Computed values

1. non-crystalline InGaZnO4 formed by cooling at 270 kelvin per picosecond, Zn atom (bonded to 4 O at 1.92 to 2.03 Å), no defects, quench #7: HSE06 on r2SCAN geometries (remark: such values missed their lab check; a learned potential made the glass) zinc-67 quadrupolar coupling C_Q -24.9 MHz